Simulation summary

Q: What does DFT-PBEsol give for the (110) surface of Sc3Rh2Ag (P4/mmm) (4.5 Å film) (remark: doubtful)?
A: The N(E) within ~0.2 eV of E_F is 0.749 states/eV per atom.